DFT results

the aqueous cleavage of the In-P bond of In(OH)2(H2O)-PH2 (a cluster model of InP) by acid hydrolysis with H3O⁺, 3 further explicit waters, etchant at 1 mol/L, hydrolysis by ωB97M-V/SMD//B3LYP-D4 (remark: this method missed its lab check; the metal has fewer neighbors than in many solids, so may react far more easily than its film; the metal may hold too few waters; ωB97M-V's barriers on metals are below measured ones) => activation free energy at 25 °C (largest rise from the reactants or any earlier minimum) 101.9 kJ/mol, base-10 logarithm of the per-bond Eyring rate in s⁻¹ at 25 °C and an etchant concentration of 1 mol L⁻¹ -5.1
anatase (TiO<sub>2</sub>), Cu replacing Ti (Cu<sub>Ti</sub>), energetically preferred configuration in each charge state by DFT-r2SCAN (remark: not checked against measurements) => Ω<sub>rel</sub> for q = -1 with E<sub>F</sub> at the valence-band maximum -1.1 Å3, defect relaxation volume in charge state -1 at E<sub>F</sub> = E<sub>CBM</sub> -0.5 Å3
amorphous InGaZnO4 (cooled at 270 K/ps), O atom (neighbours Zn at 2.00 Å (which has 4 O), Zn at 2.00 Å (4 O), In at 2.11 Å (4 O), In at 2.16 Å (5 O); 2.52 Å from the defect) at an O vacancy holding one H (charge +1; as H on metal; the missing O was bonded to 1 In, 1 Ga and 1 Zn; nearest metals Ga at 2.0 Å, In at 2.1 Å, Zn at 2.7 Å, In at 3.1 Å and Ga at 3.4 Å) by HSE06 on r²SCAN geometries (remark: such values missed their lab check; a learned potential made the glass; the sign means little, as η is near 1) => ¹⁷O quadrupolar coupling constant C_Q 1.36 MHz, EFG asymmetry parameter η 0.90
clean (110) facet of W, tetrakis(dimethylamido)hafnium adsorbed on a full inhibitor layer of butanal (bound by butanal → C4H7O* + ½ H2; 4.0 per nm²), less one molecule per cell,, cell footprint 1.48 nm² by r²SCAN+rVV10 (remark: not checked against measurements) => energy change on adsorption of the intact molecule (negative if bound) -1.18 eV
gas-phase reaction ZnH(NEt2) → ZnH2 + EtN=CHMe by ωB97M(2)//PBE0-D3(BJ) (remark: not checked against measurements) => reaction enthalpy at 298 K 102.5 kJ/mol
wurtzite GaN, Cr interstitial defect (Cr<sub>i</sub>) by DFT-HSE06 => Cr–N nearest-neighbour bond length for charge +3 2.00 Å, Cr–N nearest-neighbour bond length for charge +2 2.02 Å, Cr–N nearest-neighbour bond length for charge +1 2.03 Å, Cr–N nearest-neighbour bond length for charge 0 1.96 Å
an O vacancy in amorphous Ga-Zn oxide (Ga:Zn = 2:1), 168-atom sample no. 6 by HSE06 + transition-state theory with r²SCAN prefactors (remark: a learned potential made the glass; not checked against measurements) => log10 D (cm²/s) at 100 °C, q = +2 -16.8, log10 D (cm²/s) at 200 °C, q = +2 -13.6, log10 D (cm²/s) at 300 °C, q = +2 -11.5, log10 D (cm²/s) at 400 °C, q = +2 -10.0
hexagonal ZnS in P6<sub>3</sub>mc, hexagonal, IDB*-type inversion domain boundary on the (10-10) plane, with an in-plane translation away from the ideal structure by PBEsol on r²SCAN geometries (remark: not checked against measurements) => fault energy per unit area 156 mJ/m²